Formula & System & Theory & Remark & d_min(F_molecule–Mo_surface) [Å] & Smallest adsorbate–substrate Mo–Mo separation [Å] & z(Mo, precursor) − z(top heavy atom, undisturbed layer) [Å] & Adsorbate net charge from Bader analysis [e] \\
\hline
clean Mo(110) surface & MoF6 adsorbed on a full inhibitor layer of trimethoxy(propyl)silane (bound by Si(nPr)(OMe)3 → SiC5H13O2* + CH2O* + ½ H2; 2.0 per nm²), less one molecule per cell,, surface cell area 1.54 nm² & r2SCAN+rVV10 & the reference layer relaxed to a lower form & 2.14 & 2.41 & -3.3 & -2.31 \\